- GeSi2O6 (C222, no. 21), +0.5% uniaxial strain along [001]: PBE (remark: doubtful) reciprocal of the direction-averaged inverse hole effective mass 2.992 m_e
- Al7P2As5 (R3m), +1% biaxial strain in the (0001) plane: LDA reciprocal of the direction-averaged inverse hole effective mass 0.248 m_e
- InB3N4 (Imm2, no. 44), at 3 GPa: LDA (remark: doubtful) reciprocal of the direction-averaged inverse hole effective mass 0.751 m_e
- Sr3Si2P4 (C2/c, no. 15), on the lattice of Sr3Si2As4: PBEsol reciprocal of the direction-averaged inverse hole effective mass 1.496 m_e
- tetragonal calcium tungstate: PBE (remark: doubtful) reciprocal of the direction-averaged inverse hole effective mass 2.253 m_e
- W4S3Se5 (Cm): PBE+D3(BJ) reciprocal of the direction-averaged inverse hole effective mass 0.752 m_e
- ZnCdW2O8 (P2), +1.6% uniaxial strain along [100], other dimensions held: PBE (remark: doubtful) reciprocal of the direction-averaged inverse hole effective mass 2.433 m_e
- WMoO6 (P21/m, no. 11), +2.25% biaxial strain in the (001) plane: LDA reciprocal of the direction-averaged inverse hole effective mass 1.751 m_e
- Ni2Cl3Br (C2/m, no. 12), +2% biaxial strain in the (001) plane: rev-vdW-DF2 reciprocal of the direction-averaged inverse hole effective mass 1.119 m_e, largest local spin magnetic moment μ_spin 1.432 Bohr magnetons, ΔE vs. the undeformed cell 5.009 meV per atom, average in-plane normal stress (+ tensile, − compressive) 2.130 GPa
- Cs2SnBrClI4 (I4mm, no. 107), +1.5% biaxial strain in the (001) plane: r²SCAN (remark: doubtful) reciprocal of the direction-averaged inverse hole effective mass 0.894 m_e
- GeSi2 (I-4m2, no. 119), +2% uniaxial strain along [001]: GFN1-xTB (tight binding) reciprocal of the direction-averaged inverse hole effective mass 0.241 m_e, ΔE vs. the undeformed cell 2.331 meV per atom, uniaxial tensile stress (negative in compression) 1.665 GPa
- SnSi3C4 (P-43m, no. 215), -0.8% uniaxial strain along [111]: GFN1-xTB (tight binding) (remark: doubtful) reciprocal of the direction-averaged inverse hole effective mass 1.060 m_e
- HfZrO4 (Pc): r²SCAN (remark: doubtful) reciprocal of the direction-averaged inverse hole effective mass 2.493 m_e
- Mg5SSe2Te2 (Imm2, no. 44): r²SCAN (remark: doubtful) reciprocal of the direction-averaged inverse hole effective mass 0.771 m_e
- LaInS3 (P3m1): PBE (remark: doubtful) reciprocal of the direction-averaged inverse hole effective mass 0.980 m_e
- SnSi2C3 (P3m1, no. 156): PBEsol reciprocal of the direction-averaged inverse hole effective mass 0.490 m_e
- cesium bromide (Fm-3m, no. 225), on the lattice of CsCl: PBEsol (remark: doubtful) reciprocal of the direction-averaged inverse hole effective mass 1.289 m_e
- RbSnF3 (Pm-3m, no. 221): WC reciprocal of the direction-averaged inverse hole effective mass 0.212 m_e
- Cd4SSe2Te (Pm): PBEsol reciprocal of the direction-averaged inverse hole effective mass 0.161 m_e, Voigt–Reuss–Hill shear modulus 14.89 GPa, modulus of elasticity (Hill average) 40.68 GPa
- alpha-silver antimony sulfide (C2/c, no. 15), +1.5% uniaxial strain along [001]: mBJ reciprocal of the direction-averaged inverse hole effective mass 1.170 m_e
- anti-Ruddlesden–Popper Ba4As2O (I4/mmm), +0.8% biaxial strain in the (100) plane: PBEsol+D3 reciprocal of the direction-averaged inverse hole effective mass 0.268 m_e, ΔE vs. the undeformed cell 1.328 meV per atom, average in-plane normal stress (+ tensile, − compressive) 0.804 GPa
- WMoSe2Te2 (P3m1, no. 156): r²SCAN reciprocal of the direction-averaged inverse hole effective mass 0.965 m_e
- CuAlI3Br (Cm, no. 8), at 1.5 GPa: PBE+D3(BJ) reciprocal of the direction-averaged inverse hole effective mass 0.779 m_e
- magnesium germanium arsenide (Pna21, no. 33): r2SCAN+D3(BJ) reciprocal of the direction-averaged inverse hole effective mass 0.253 m_e
- RbI (Pm-3m), on the lattice of CsI: r²SCAN reciprocal of the direction-averaged inverse hole effective mass 1.123 m_e
- Pb4Sb2S5Te2 (R-3m, no. 166), -2.4% uniaxial strain along [1-100], other dimensions held: r2SCAN+rVV10 reciprocal of the direction-averaged inverse hole effective mass 0.115 m_e, ΔE vs. the undeformed cell 4.860 meV per atom, uniaxial tensile stress (negative in compression) -2.334 GPa
- Pb2ZrSnO6 (Pmm2, no. 25), -0.75% uniaxial strain along [100]: r²SCAN reciprocal of the direction-averaged inverse hole effective mass 0.962 m_e, ΔE vs. the undeformed cell 0.653 meV per atom, uniaxial tensile stress (negative in compression) -1.634 GPa
- GeSiO4 (Cmmm, no. 65), +0.8% uniaxial strain along [100]: GLLB-SC reciprocal of the direction-averaged inverse hole effective mass 1.175 m_e
- SnGeO4 (Pmn21), +1% uniaxial strain along [100]: LDA reciprocal of the direction-averaged inverse hole effective mass 1.400 m_e, ΔE vs. the undeformed cell 1.072 meV per atom, uniaxial tensile stress (negative in compression) 3.344 GPa
- scandium oxysulfide (P63/mmc, no. 194), +1.5% uniaxial strain along [1-100]: PBE reciprocal of the direction-averaged inverse hole effective mass 0.816 m_e
- Be2AlN2Cl (P-6m2, no. 187): PBE (remark: doubtful) reciprocal of the direction-averaged inverse hole effective mass 0.735 m_e
- lithium hydroxide (P4/nmm, no. 129), +1% biaxial strain in the (001) plane: r²SCAN reciprocal of the direction-averaged inverse hole effective mass 1.841 m_e